First-principles data

Formula & Space group & System & Method & Remark & Smallest-magnitude principal value of the ⁶⁷Zn hyperfine tensor [MHz] & Principal component of A(⁶⁷Zn) with the second-largest absolute value [MHz] & Zinc-67 hyperfine interaction along the principal axis of strongest coupling [MHz] \\
\hline
wurtzite ZnO & P63mc & Pd on Zn's site, charge +2, spin 1, about C3v symmetry, nucleus: Zn with 4 O at 1.92 to 2.06 Å, 3.02 Å from the atom with the most spin, mean of 3 alike & DFT-HSE06 & the isotropic part lacks core polarization & -2.66 & -2.79 & -2.90 \\